First-principles data

| Crystal | Space group | Functional | Remark | E_f [eV/atom] |
|---|---|---|---|---|
| Pb2HfTiS6 | No. 25 | DFT-LDA | doubtful: it includes the strain energy of another functional's geometry | -1.07 |